Computed values

| Compound | Space group | System | Method | Remark | Formation energy [eV/atom] |
|---|---|---|---|---|---|
| RhSb3S8 | R-3m | sheet, 1 layer | mBEEF | doubtful: it includes the strain energy of another functional's geometry | -0.22 |